DFT results

* Si3Ge7 (space group Cm): GFN1-xTB (tight binding) Θ_D (elastic) 344.8 K